Formula & Space group & Functional & Volume [Å³ per atom] \\
\hline
magnesium selenate & Imma, orthorhombic & HSE06 & 12.0 \\